Simulation summary

At the mBJ level, Sc3InAl2N6 (space group Amm2) shows a theoretical bandgap energy of 2.56 eV.
At the HSE06@PBE level, PbGe2SiO8 (space group P2) shows a theoretical bandgap energy of 2.40 eV.
According to HSE06@PBE, a sheet of In4Se3S (+2% biaxial strain in its plane) has a theoretical bandgap energy of 1.74 eV.
At the PBE+D3(BJ) level, Al4TeSe2S (space group P3m1) shows a theoretical bandgap energy of 0.62 eV.
At the GGA-PBE level, PbZnS2 (space group R-3m) (pressurized to 4 GPa) (remark: doubtful: the gap is so narrow that the bands may be crossed or inverted) shows a theoretical bandgap energy of 0.06 eV.
According to GGA-PBE, ordered Ge0.75Si0.25 (space group R3m) has a theoretical bandgap energy of 0.23 eV.
At the LDA level, Te2MoO9 (space group P4/mmm) (lattice parameters set to W2MoO9 values) shows a theoretical bandgap energy of 0.00 eV.
According to GW (G0W0@LDA), InGa2P3 (space group P3m1) (biaxial ε∥ = +0.5%, (0001) plane) has a theoretical bandgap energy of 1.63 eV.
According to revTPSS, SrPbTiSnO6 (space group P4mm) (lattice parameters set to BaSrTiSnO6 values) has a theoretical bandgap energy of 1.87 eV.
According to GGA-PBEsol, TiMo2CrB4 (space group Amm2) (+2% biaxial strain in the (100) plane) has a theoretical bandgap energy of 0.00 eV.
At the GGA-PBE level, TlAlSe2 (space group I4/mcm) (lattice parameters set to TlGaSe2 values) shows a theoretical bandgap energy of 0.66 eV.
At the GGA-PBEsol level, TiNiAl2 (space group Pmc2_1) ((100) in-plane biaxial strain of +3%, no out-of-plane cell relaxation) shows a theoretical bandgap energy of 0.00 eV.
According to HSE, PbSc2ZrO6 (space group P2_1/c) has a theoretical bandgap energy of 2.46 eV.
At the r²SCAN level, a nanosheet of Mo2ReS5Se (biaxially strained in plane by +1.6%) shows a theoretical bandgap energy of 0.00 eV.
According to HSE06@PBE, GaAl2BAs4 (space group Cm) has a theoretical bandgap energy of 0.93 eV.
According to MS2, Ti4Al2CN (space group P-3m1) has a theoretical bandgap energy of 0.00 eV.
According to GGA-PBE, a sheet of GaSbSe2Te (remark: doubtful: the gap is so narrow that the bands may be crossed or inverted) has a theoretical bandgap energy of 0.11 eV.
According to GGA-PBEsol, ZrTa3WC5 (space group Cm) (biaxial ε∥ = -0.75%, (010) plane) has a theoretical bandgap energy of 0.00 eV.
According to PW91, a nanosheet of SnMgO2 has a theoretical bandgap energy of 2.54 eV.
According to HSE06@PBE, Tl2SiF6 (space group Fm-3m) ((111) in-plane biaxial strain of -3%, no out-of-plane cell relaxation) has a theoretical bandgap energy of 5.89 eV.
According to GGA-PBE, Nb3V3Mn2 (space group R3m) has a theoretical bandgap energy of 0.00 eV.
At the GLLB-SC level, Cs2PbSe3 (space group C2/m) shows a theoretical bandgap energy of 1.96 eV.
According to PBE0, PbSiAs2 (space group R3m) has a theoretical bandgap energy of 1.00 eV.
At the GGA-PBE level, Pb4Nb2O9 (space group P-3m1) shows a theoretical bandgap energy of 2.44 eV.
At the GGA-PBEsol level, Co2AgAu (space group P-6m2) (uniaxial [1-100] strain of +2.25%, laterally clamped) shows a theoretical bandgap energy of 0.00 eV.
According to HSE, Al4PAs2Sb (space group P3m1) has a theoretical bandgap energy of 1.26 eV.
When Cd0.75Hg0.25Te (alloy, F-43m) is measured, the optical gap is 1.03 eV (film, electrodeposited, annealed at 300 C, optical absorption). According to SCAN, Cd3HgTe4 (space group P-43m) (at 2 GPa) has a theoretical bandgap energy of 0.56 eV.
According to HSE, LaRu2BiO6 (space group R32) has a theoretical bandgap energy of 0.00 eV.
According to GGA-PBEsol, ordered Sn0.5Ge0.25Si0.25 (space group Pmm2) (biaxial ε∥ = +1.5%, (001) plane) has a theoretical bandgap energy of 0.00 eV.
According to r2SCAN+rVV10, TaWSSe3 (space group P3m1) (biaxial ε∥ = +0.75%, (0001) plane) has a theoretical bandgap energy of 0.00 eV.
At the LDA level, Sr3HfTi2O9 (space group P4/mmm) shows a theoretical bandgap energy of 1.72 eV.
According to GGA-PBE, Li2PdI6 (space group I4/mmm) (pressurized to 1 GPa) has a theoretical bandgap energy of 0.00 eV.